* pristine molybdenum (110) substrate, surface Mo atom (bonded to H and 10 Mo; level with the adsorbate-free surface's top heavy atom; one of 3 alike) beside the adsorbed product of the step aniline → NHPh* + H* (aniline dissociates at a bond to H), coverage 0.89 per nm²: RPBE ΔSCF on r²SCAN+rVV10 geometries (remark: its lab check passed, but had no case like this; the product may have lower forms) core-level Mo 3d5/2 binding energy (from the Fermi level, calibrated to one measured line) 227.72 eV, core-level Mo 3d5/2 binding-energy shift (relative to the substrate's own line) -0.18 eV